When the reaction Hf(NMe2)4 → C8H23HfN4* + H* (by C-H scission; Hf(NMe2)4 = tetrakis(dimethylamido)hafnium) at a full inhibitor layer of aniline (bound by aniline → C6H6N* + ½ H2; 2.7 per nm²), less one molecule per cell, on bare W(110) surface (1.48 nm² cell) is calculated with r2SCAN+rVV10 (remark: not checked against measurements), the transition-state energy (relative to the separated reactants) is -0.40 eV, the activation barrier (from the adsorbed state) is 0.67 eV, the shift of the transition-state energy by the inhibitor (inhibited less uninhibited surface, each at its best site) is 3.21 eV and the reaction energy (from the separated reactants to the adsorbed products) is -1.73 eV.
When the reaction Ru(acac)2(CO)2 → Ru(acac)(CO)2* + acac* (Ru(acac)2(CO)2 = bis(acetylacetonato)dicarbonylruthenium) at a full inhibitor layer of acetic acid (bound by AcOH → C2H3O2* + ½ H2; 7.6 per nm²), less one molecule per cell, on bare Ru(0001) surface (1.57 nm² cell) is calculated with rev-vdW-DF2//r2SCAN+rVV10 (remark: not checked against measurements; a surface atom is drawn up, over an unknown barrier; from a constrained structure, not a true saddle; its electronic state is in doubt), the transition-state energy (relative to the separated reactants) is 5.28 eV, the activation barrier (from the adsorbed state) is 6.04 eV and the shift of the transition-state energy by the inhibitor (inhibited less uninhibited surface, each at its best site) is 8.01 eV.
We ran optB88-vdW//r2SCAN+rVV10 on the reaction Ru(EtCp)2 → C14H17Ru* + H* (by C-H scission, on the surface's metal atoms; Ru(EtCp)2 = bis(ethylcyclopentadienyl)ruthenium) at a full inhibitor layer of diethyl disulfide (bound by Et2S2 → 2 C2H5S*; 2.8 per nm²), less one molecule per cell, on bare TiN(100) slab (1.78 nm² cell) (remark: not checked against measurements) and found that its transition-state energy (relative to the separated reactants) is 1.17 eV, its activation barrier (from the adsorbed state) is 2.15 eV and its shift of the transition-state energy by the inhibitor (inhibited less uninhibited surface, each at its best site) is 0.96 eV.
When the reaction Ru(EtCp)2 → C14H17Ru* + H* (by C-H scission; Ru(EtCp)2 = bis(ethylcyclopentadienyl)ruthenium) at a full inhibitor layer of butyl(dimethylamino)dimethylsilane (bound by SiMe2(nBu)(NMe2) → SiC8H20N* + ½ H2; 1.3 per nm²) on bare Cu(111) surface (1.48 nm² cell) is calculated with rev-vdW-DF2//r2SCAN+rVV10 (remark: not checked against measurements; an unconfirmed saddle), the transition-state energy (relative to the separated reactants) is 1.19 eV, the activation barrier (from the adsorbed state) is 1.96 eV and the shift of the transition-state energy by the inhibitor (inhibited less uninhibited surface, each at its best site) is 0.85 eV.